compound & symmetry & case & theory & result \\
\hline
t-HfO$_{2}$ & - & (110)-plane biaxial strain: +1.5% & PBE & energy relative to the unstrained cell 5.479 meV/atom; mean in-plane stress, positive in tension 5.340 GPa \\
tetragonal Mn-Fe-Pt-Ni compound MnFePtNi$_{5}$ & P4/mmm & - & r²SCAN & density of states within about 0.2 eV of the Fermi level 0.470 states/eV per atom; spin polarisation near the Fermi level -33.32 %; largest spin moment on one atom 3.711 μB \\